Formula & Symmetry & Method & Volume per atom [Å³/atom] \\
\hline
Ba2IrO4 & I4/mmm & BEEF-vdW & 16.0 \\